r2SCAN+D3(BJ) gives Nb2MoWS6Se2 in P1 ((001) in-plane biaxial strain of -1%) a longest Nb bond length in the first coordination shell of 2.600 Å and a lattice strain perpendicular to the (001) planes of 0.308 %.

r²SCAN gives InNbO4 in P2/c (uniaxial strain ε = +1.5% along [010]) a longest Nb bond length in the first coordination shell of 2.163 Å and an avg. transverse strain εT of -0.467 %.

r2SCAN+D3(BJ) predicts that InNbS3 in P21/m ((100) in-plane biaxial strain of -0.5%) has a longest Nb bond length in the first coordination shell of 2.627 Å and a lattice strain perpendicular to the (100) planes of 0.335 %.

r²SCAN predicts that Nb2Co2GeSi in Pmc21 (P = 4 GPa) has a longest Nb bond length in the first coordination shell of 2.927 Å and a relative change in volume ΔV/V0 of -1.689 %.

r²SCAN predicts that NbNiSi3 in Cmmm (uniaxial strain ε = +1.6% along [001]) has a longest Nb bond length in the first coordination shell of 3.341 Å and an avg. transverse strain εT of -0.367 %.

r²SCAN gives Mo2TaNbAs6 in Cm (at 12 GPa) a longest Nb bond length in the first coordination shell of 2.612 Å and a relative change in volume ΔV/V0 of -9.120 %.

r²SCAN predicts that Ta2Nb4As3Bi3 in Cm ((100) in-plane biaxial strain of +3%) has a longest Nb bond length in the first coordination shell of 2.895 Å and a lattice strain perpendicular to the (100) planes of -2.914 %.

r²SCAN gives Nb4Mo3Ru in Pmmm a longest Nb bond length in the first coordination shell of 2.807 Å.

r²SCAN predicts that HfNb2P in Cmcm ((001) in-plane biaxial strain of +4.5%) has a longest Nb bond length in the first coordination shell of 3.245 Å and a lattice strain perpendicular to the (001) planes of -3.130 %.

r2SCAN+rVV10 predicts that HfNbSe2Te2 in C2/m ((100) in-plane biaxial strain of -1%) has a longest Nb bond length in the first coordination shell of 2.804 Å and a lattice strain perpendicular to the (100) planes of 0.662 %.

r²SCAN gives NbRuIrCu in Pmmm ((001) in-plane biaxial strain of +1.2%) a longest Nb bond length in the first coordination shell of 2.801 Å and a lattice strain perpendicular to the (001) planes of -1.261 %.

PBEsol gives Ta2NbSbO10 in Pm ((010) in-plane biaxial strain of +3%) a longest Nb bond length in the first coordination shell of 2.110 Å and a lattice strain perpendicular to the (010) planes of 0.739 %.